GaAlIn₂Te₄ (Cm, #8) by DFT (r2SCAN) -> ΔHf -0.40 eV per atom
CuCo₂Ta (P4/mmm, #123) by SCAN -> ΔHf -0.06 eV per atom
Al₅Si (Cmmm, #65) by SG4 -> ΔHf 0.03 eV per atom
Al₂SrP₂ (P6₃/mmc, #194) by DFT (PBEsol) -> ΔHf -0.72 eV per atom
In₂SbS (P4/mmm, #123) by TM -> ΔHf -0.27 eV per atom
matlockite (PbFCl) (P4/nmm) by vdW-DF3-opt1 -> ΔHf -1.99 eV per atom [experimental value: formation enthalpy -534.7 kJ/mol (298 K)]
Hf₂Se₄IBr₃ (P1, #1) by r2SCAN+D3(BJ)-ATM -> ΔHf -1.29 eV per atom
Ga₅FeLa (P4/mmm, #123) by GAM (remark: not the ground state; doubtful) -> ΔHf -0.31 eV per atom
Li₂KSbS₄ (I4̄2m, #121) by r2SCAN+D4 (remark: doubtful: it includes the strain energy of another functional's geometry) -> ΔHf -1.08 eV per atom
Zn₂K₂PAs (P6̄m2, #187) by DFT (r2SCAN) -> ΔHf -0.59 eV per atom
MoW₂TiSi₈ (Pmmm, #47) by hybrid DFT (HSE06) -> ΔHf -0.42 eV per atom
GaBi₃P₄ (Pm, #6) by DFT (PBEsol) -> ΔHf 0.16 eV per atom
Cu₃AgRh₂ (P4/mmm, #123) by DFT (PBEsol) -> ΔHf 0.13 eV per atom
GaAlPN (P-4m2) by mBEEF -> ΔHf -0.59 eV per atom
SrAl₂O₄ (strontium aluminate) (Ama2, #40) by DFT (r2SCAN) -> ΔHf -3.31 eV per atom [experimental value: SrAl2O4 (SOL-A): formation enthalpy -559.4 kcal/mol (298 K)]
Co₂BaGeP (I4mm, #107) by DFT (PBEsol) -> ΔHf -0.70 eV per atom
monoclinic CaGe₂O₅ by MS1 -> ΔHf -2.21 eV per atom
GaAl₃ (Pm3̄m, #221) by DFT (r2SCAN) -> ΔHf 0.05 eV per atom
SnNi₂Sc₂ (Immm, #71) by DFT (PBEsol) -> ΔHf -0.61 eV per atom
Al₄Sc₅Y (P4/mmm, #123) by DFT (LDA) (remark: doubtful: it includes the strain energy of another functional's geometry) -> ΔHf -0.36 eV per atom
BiY₂Te (R3̄m, #166) by SevenNet-l3i5 (machine-learned potential) -> ΔHf -1.14 eV per atom
AlCoCuTi (F4̄3m, #216) by SCAN (remark: doubtful: a missing or small moment may come from starting with too little spin, or none) -> ΔHf -0.47 eV per atom
Au₃Ta (P6₃/mmc, #194) by PET-OMat-S (machine-learned potential) -> ΔHf 0.06 eV per atom
BaRh2Zn (R-3m) by rev-vdW-DF2 -> ΔHf -0.28 eV per atom